compound; space group; system; functional; remark; result
alpha-quartz SiO2; P3221; As on Si's site next to interstitial F, charge 0, atom: F with 1 As at 1.77 Å, part of the defect; r²SCAN ΔSCF; such values missed their lab check, which had only other elements; "F 1s core-level binding energy shift relative to substitutional F on the O site in charge state +1 -5.36 eV; initial-state term of ΔEB(F 1s) (reference: F on the O site, defect charge +1) -4.77 eV; final-state relaxation contribution to the F 1s BE shift (reference: F on the O sublattice at charge +1) -0.59 eV"
bare W(110) slab; -; "F atom (bonded to Mo, and to W of the surface; one of 2 alike) of intact adsorbed MoF6, 0.88 nm⁻² coverage"; r²SCAN ΔSCF on r²SCAN+rVV10 geometries; "not checked against measurements; partly dissociated, with a bond stretched by over 18%; at best metastable, as a reacted form is lower; may include a change of magnetic state"; "F 1s CLS vs. Mo-bonded F in gas-phase MoF6 (WF of the adsorbate-free surface added) -4.07 eV; core-hole screening part of the F 1s CLS relative to F bonded to Mo in an isolated MoF6 molecule, with the pre-adsorption surface work function added to the binding energy -2.78 eV"